First-principles data

compound & space group & system & theory & remark & result \\
\hline
antifluorite Na₂Te & - & -1.6% equibiaxial strain in (001) & GGA-PBEsol & - & direction-averaged hole mass mh (harmonic mean) 0.612 mₑ; energy difference ΔE with respect to the unstrained lattice 2.596 meV atom⁻¹; half-trace of the in-plane stress tensor (compression negative) -0.623 GPa \\
In₂AlN₃ & P3̄m1, #164 & under uniaxial strain of -2.4% in the [0001] direction & GLLB-SC & - & direction-averaged hole mass mh (harmonic mean) 0.795 mₑ \\
ordered In₀.₅Al₀.₅N & R3m, #160 & - & GGA-PBE & - & direction-averaged hole mass mh (harmonic mean) 0.352 mₑ \\
LiPN₂ & I4̄2d, #122 & under 20 GPa & PBEsol+D3 & - & direction-averaged hole mass mh (harmonic mean) 1.242 mₑ \\
Mg₂ZnO₃ & I4/mmm, #139 & +1.5% equibiaxial strain in (001) & GGA-PBEsol & - & direction-averaged hole mass mh (harmonic mean) 0.871 mₑ; G_VRH 98.25 GPa; aggregate Young's modulus Y (VRH) 243.1 GPa; second-order elastic constant C11 279.4 GPa; second-order elastic constant C12 49.07 GPa \\
ordered Mg₀.₅Zn₀.₅O & P4/mmm, #123 & - & GGA-PBE & - & direction-averaged hole mass mh (harmonic mean) 0.803 mₑ \\
MgSnN₂ & R3̄m, #166 & - & rev-vdW-DF2 & doubtful & direction-averaged hole mass mh (harmonic mean) 0.961 mₑ \\
CdGeN2 & R-3m & - & PBE+rVV10L+U & - & direction-averaged hole mass mh (harmonic mean) 0.602 mₑ \\